Calculated properties

Crystal; Space group; Case; Theory; Mean distance from Ti to its 15 nearest neighbours [Å]
TaTiMn4B2; Amm2; 1 + 1 superlattice; DFT (PBEsol); 2.654